Computed values

Formula	System	Method	Remark	Result
α-cristobalite SiO2(101) with 4.9 single silanols per nm²	band of the wag of NH2 bonded to Mo (mixed with the Mo-N stretch of NH2 bonded to Mo; one mode per cell) at the reacting site after the step O-MoCl4* + NH3 → O-MoCl3(NH2)* + HCl (earlier: MoCl5 binds at O-H and loses Cl as HCl), 1.6 nm² cell	r2SCAN+rVV10	such values missed their lab check in r2SCAN+rVV10; the product may have lower forms; less sure, as it couples to atoms that were held	harmonic vibrational frequency 717 cm^-1
2×1-reconstructed (100) face of silicon with one hydrogen atom chemisorbed on every dimer atom	band of the Mo-Cl stretch of Cl bonded to Mo (mixed with the motion of the slab's own bonds; one mode per cell) at the reacting site after the step Si-H* + MoCl5 → Si-MoCl4* + HCl, in-plane cell area of 1.2 nm²	r2SCAN+rVV10	the product may have lower forms; less sure, as it couples to atoms that were held	harmonic vibrational frequency 309 cm^-1; harmonic wavenumber ν̃ of the deuterated analogue (D instead of H) 308 cm^-1